First-principles data

Task: estimate the HSE result for a (001) slab of MgSrGe₃ (space group #63) (6.1-Å-thick slab) (remark: doubtful: it includes the strain energy of another functional's geometry).
Answer: E_surf 0.66 J/m^2

Q: What does r²SCAN give for the Bᵢ⁰ defect in Au₄SrSb (space group #216) (24-atom host supercell)?
A: The maximum atomic displacement in the host lattice is 0.479 Å.

Q: What does AM05 give for the V_Se⁰ defect in Sr₄GeSeI₂ (space group #10) (32-atom host supercell)?
A: The computed maximum bandgap in the neighbourhood of the Fermi energy is 0.578 eV and the computed gap between the highest occupied and lowest unoccupied levels is 0.578 eV.

Q: What does AM05 give for Ir₄P₅N₃ (space group #1) (remark: doubtful: it includes the strain energy of another functional's geometry)?
A: The ΔE_mix vs. P21/c IrN₂ and P21/c IrP₂ is 124.9 meV atom⁻¹.